Simulation summary

r2SCAN+rVV10 run on Mn1 Nb1 S8 Ta2 in Pmm2, #25 finished: bulk modulus = 50 GPa
DFT (r2SCAN) run on Au2CuAl in C2/m finished: interband ε2 (3 eV) = 11, interband ε2 (5 eV) = 5.1
r2SCAN+rVV10 run on Ba6 S20 Sn7 in C2/c, #15 finished: electrons per atom (filled shells, Ba 5p) = 6.0, band centre from the valence band top (filled shells, Ba 5p) = -11.76 eV, electrons per atom (filled shells, Sn 5s) = 1.2, band centre from the valence band top (filled shells, Sn 5s) = -7.98 eV, electrons per atom (filled shells, Sn 5p) = 2.0, electrons per atom (filled shells, S 3p) = 4.9
DFT (r2SCAN) run on Cu1 Mg14 Ni1 in Amm2, #38 finished: reflectance (450 nm) = 86 %, reflectance (550 nm) = 86 %, reflectance (633 nm) = 85 %, reflectance (650 nm) = 85 %